Simulation summary

## hydrolytic Si–N scission by the acid H3O⁺(aq) in a Si(NHSiH3)F2-NHSiH3 cluster representing silicon nitride, 3 further explicit waters, etchant at 1 mol/L, associative path
ωB97M-V/C-PCM//B3LYP-D4 results
remark: this method missed its lab check; in ωB97M-V/SMD it lies below a neighboring minimum, so is no barrier from that side
Gibbs energy of the second transition state relative to the separated reactants (H transfer, 25 °C): 20.0 kJ/mol